First-principles data

1. monoclinic RuCoSi₂ (P2₁, No. 4): PBEsol DOS within ~0.2 eV of EF 0.567 states/eV per atom, spin polarization near the Fermi level -13.13 %, largest atomic spin magnetic moment 0.591 μ_B
2. trigonal MgIn₂HfO₆ (P3̄m1, No. 164), +2.25% uniaxial strain along [11-20]: r²SCAN conduction-band effective mass 0.33 m₀